DFT results

| Formula | Space group | Case | Theory | Remark | Formation energy [eV] |
|---|---|---|---|---|---|
| rhombohedral Nb5TaC3 | R3 | neutral Nb antisite on the Ta site, 36-atom simulation cell, with respect to the elemental phases | TM | doubtful: it includes the strain energy of another functional's geometry | 0.15 |